Simulation summary

crystal & system & theory & remark & assigned motion's contribution to the vibrational band [%] \\
\hline
α-cristobalite SiO$_2$(101) surface with 4.9 single silanol groups per nm² & band of the antisymmetric Hf-Cl stretch of Cl bonded to Hf (the lower in wavenumber of 2 such; one mode per cell) at the reacting site after the step Hf-O-H* + HfCl4 → Hf-O-HfCl3* + HCl (earlier: HfCl4 binds at O-H and loses Cl as HCl, then H2O replaces the grafted group's Cl with OH, releasing HCl (three times)), cell area 1.6 nm² & r2SCAN+rVV10 & the product may have lower forms; less sure, as it couples to atoms that were held & 74 \\